Computed values

PBEsol+DMFT at 600 K predicts that huntite-type erbium ferroborate (space group R32, rhombohedral) (remark: 4f levels left out) has a share of the density of states projected onto magnetic ions at the poorer edge of that gap of 46 %.

PBEsol+DMFT at 600 K gives NdMnO3 (space group Pnma) (double counting: following, kelvin: 600) (remark: 4f levels left out) a share of the density of states projected onto magnetic ions at the poorer edge of that gap of 65 %.

PBEsol+DMFT at 600 K predicts that caesium manganate (space group Pnma, orthorhombic) (double counting: following, kelvin: 600) has a share of the density of states projected onto magnetic ions at the poorer edge of that gap of 0.0 %.

PBEsol+DMFT at 600 K predicts that Br6 Mn1 Ti2 (space group P-31m, trigonal) (double counting: following, kelvin: 600) has a share of the density of states projected onto magnetic ions at the poorer edge of that gap of 90 %.

PBEsol+DMFT at 600 K predicts that spinel ZnV<sub>2</sub>O<sub>4</sub> (double counting: following, kelvin: 600) has a share of the density of states projected onto magnetic ions at the poorer edge of that gap of 88 %.

PBEsol+DMFT at 600 K predicts that post-perovskite dimanganese trioxide (space group Cmcm, orthorhombic) (double counting: following, kelvin: 600) has a share of the density of states projected onto magnetic ions at the poorer edge of that gap of 44 %.

PBEsol+DMFT at 600 K predicts that Sr4NiTaO8 (space group Cmmm) (double counting: following, kelvin: 600) has a share of the density of states projected onto magnetic ions at the poorer edge of that gap of 40 %.

PBEsol+DMFT at 600 K gives Mn2 O5 Sr2 (space group Pbam, orthorhombic) (double counting: following, kelvin: 600) a share of the density of states projected onto magnetic ions at the poorer edge of that gap of 63 %.

PBEsol+DMFT at 600 K gives Fe1 I4 Rb2 (space group P2<sub>1</sub>, monoclinic) a share of the density of states projected onto magnetic ions at the poorer edge of that gap of 81 %.

PBEsol+DMFT at 600 K predicts that CoMnO3 (space group R-3) (double counting: following, kelvin: 600) has a share of the density of states projected onto magnetic ions at the poorer edge of that gap of 18 %.

PBEsol+DMFT at 600 K gives CaFe2O4 (space group Cmcm) a share of the density of states projected onto magnetic ions at the poorer edge of that gap of 41 %.

PBEsol+DMFT at 600 K gives Ba2 La2 Mn4 O11 (space group Cmmm, orthorhombic) (double counting: following, kelvin: 600) a share of the density of states projected onto magnetic ions at the poorer edge of that gap of 65 %.

PBEsol+DMFT at 600 K gives Cr2SeS2 (space group P-1) (double counting: following, kelvin: 600) a share of the density of states projected onto magnetic ions at the poorer edge of that gap of 37 %.

PBEsol+DMFT at 600 K predicts that CdI2-type ferrous iodide has a share of the density of states projected onto magnetic ions at the poorer edge of that gap of 85 %.

PBEsol+DMFT at 600 K predicts that Mg1 Mn1 Te3 V1 (space group P-6m2, hexagonal) (double counting: following, kelvin: 600) has a share of the density of states projected onto magnetic ions at the poorer edge of that gap of 22 %.

PBEsol+DMFT at 600 K gives Co1 La4 Li1 O8 (space group Cmmm, orthorhombic) a share of the density of states projected onto magnetic ions at the poorer edge of that gap of 72 %.

PBEsol+DMFT at 600 K gives O6 Ru2 Sr1 (space group P-31m, trigonal) (double counting: following, kelvin: 600) a share of the density of states projected onto magnetic ions at the poorer edge of that gap of 0.0 %.

PBEsol+DMFT at 600 K gives Fe1 O6 Ti2 (space group P4<sub>2</sub>/mnm, tetragonal) (double counting: following, kelvin: 600) a share of the density of states projected onto magnetic ions at the poorer edge of that gap of 41 %.

PBEsol+DMFT at 600 K predicts that La1 Mn2 O6 Y1 (space group Pmc2<sub>1</sub>, orthorhombic) (double counting: following, kelvin: 600) has a share of the density of states projected onto magnetic ions at the poorer edge of that gap of 65 %.

PBEsol+DMFT at 600 K predicts that cubic cesium manganese trichloride has a share of the density of states projected onto magnetic ions at the poorer edge of that gap of 0.0 %.

PBEsol+DMFT at 600 K gives Br3 Co1 Cs1 (space group P6<sub>3</sub>/mmc, hexagonal) (double counting: following, kelvin: 600) a share of the density of states projected onto magnetic ions at the poorer edge of that gap of 75 %.

PBEsol+DMFT at 600 K predicts that manganese pyroantimonate (space group Fd-3m, cubic) has a share of the density of states projected onto magnetic ions at the poorer edge of that gap of 0.0 %.

PBEsol+DMFT at 600 K predicts that Ca2 Cl1 O3 Ru1 (space group Pmc2<sub>1</sub>, orthorhombic) (double counting: following, kelvin: 600) has a share of the density of states projected onto magnetic ions at the poorer edge of that gap of 77 %.

PBEsol+DMFT at 600 K predicts that AgVCl3 (space group P63/mmc) (double counting: following, kelvin: 600) has a share of the density of states projected onto magnetic ions at the poorer edge of that gap of 2 %.

PBEsol+DMFT at 600 K gives TlVCl3 (space group P63/mmc) (double counting: following, kelvin: 600) a share of the density of states projected onto magnetic ions at the poorer edge of that gap of 68 %.

PBEsol+DMFT at 600 K predicts that Rb2Ag2CrS4 (space group Ibam) (double counting: following, kelvin: 600) has a share of the density of states projected onto magnetic ions at the poorer edge of that gap of 53 %.

PBEsol+DMFT at 600 K gives cesium manganese tribromide (space group P6<sub>3</sub>/mmc, hexagonal) a share of the density of states projected onto magnetic ions at the poorer edge of that gap of 47 %.

PBEsol+DMFT at 600 K predicts that Cs2 Mn1 S2 (space group Ibam, orthorhombic) has a share of the density of states projected onto magnetic ions at the poorer edge of that gap of 17 %.

PBEsol+DMFT at 600 K gives Ba2 Mn3 O2 Sb2 (space group I4/mmm, tetragonal) (double counting: following, kelvin: 600) a share of the density of states projected onto magnetic ions at the poorer edge of that gap of 21 %.

PBEsol+DMFT at 600 K predicts that Fe1 Na2 O3 (space group C2/m, monoclinic) (double counting: following, kelvin: 600) has a share of the density of states projected onto magnetic ions at the poorer edge of that gap of 42 %.

PBEsol+DMFT at 600 K predicts that Co1 I6 Nb1 (space group R3, rhombohedral) (double counting: following, kelvin: 600) has a share of the density of states projected onto magnetic ions at the poorer edge of that gap of 1 %.

PBEsol+DMFT at 600 K gives Co1 Ga2 Se4 (space group I-4, tetragonal) (double counting: following, kelvin: 600) a share of the density of states projected onto magnetic ions at the poorer edge of that gap of 40 %.